Calculations on the band of the Si-O stretch of OH bonded to Si (mixed with the bend of OH bonded to Si; motion of the slab's own bonds; the lower in wavenumber of 2 such; one mode per cell) at the reacting site before the step O-MoCl4* + N2H4 → O-MoCl3(NHNH2)* + HCl (earlier: MoCl5 binds at O-H and loses Cl as HCl) on (101) surface of α-cristobalite SiO2 with 4.9 Q³ silanols/nm² (computational cell 1.6 nm² in area) with r2SCAN+rVV10 (remark: such values missed their lab check in r2SCAN+rVV10) yield a band position (harmonic approximation) of 912 cm-1.
With PBEsol ΔSCF on r2SCAN+rVV10 geometries, we obtain for a Mo atom (bonded to 2 O and 2 Cl, and to O of the surface) of intact adsorbed MoO2Cl2 on monoclinic HfO2(001) after amination, with bridge-bonded NH2 at 3.8 nm⁻² and bridge-bonded OH at 3.8 nm⁻² (surface coverage 0.95 nm⁻²) (remark: not checked against measurements; the surface is metastable, as it has a lower form; less sure, as electrons probably drifted into a level that the hole pulls down; less sure for a transition metal in a compound) a ΔBE(Mo 3d5/2) vs. Mo bonded to 2 O and 2 Cl in MoO2Cl2(g) of -2.80 eV.